{"compound": "Al/Mo co-doped tetragonal ZrO2 (P42/nmc) with 12.5% Al and 6.25% Mo on the cation sites", "system": "fully relaxed Zr26Al4Mo2O64 supercell, one special quasi-random structure", "method": "LDA", "remark": "the same calculation in r2SCAN+rVV10 missed its lab check; the monoclinic phase is strongly distorted; the tetragonal cell is distorted, and is tetragonal only on average", "energy difference from the monoclinic phase, E − E_monoclinic [meV per formula unit]": -9.9}
{"compound": "amorphous SiO2 with 4.1 Si-CH3 groups/nm²", "system": "O atom (in C12H28HfO4; bonded to C and Hf; one of 3 alike) of reacted Hf(OiPr)4 (split into C9H21HfO3 (on O) and C3H7O (on Si)), adsorbed at a surface density of 0.34 × 10¹⁴ per cm²", "method": "r2SCAN+rVV10", "remark": "one small patch, and a learned potential made the glass; other products may be lower", "O-C bond distance [Å]": 1.41, "O-Hf bond distance [Å]": 1.95, "height z (z = 0 at the top heavy atom of the adsorbate-free surface) [Å]": 2.1}